Computed values

We ran r²SCAN on Zn2Cu6Ca3 [Im-3m] and found that its bulk elastic modulus is 67 GPa.
When SrKPO4 [Pnma] is calculated with the Bethe-Salpeter equation for an X-ray absorption spectrum (on r2SCAN's bands) (remark: at one of O's 3 sites), the BSE absorption cross-section at the first O K-edge peak is 2.84 Mb.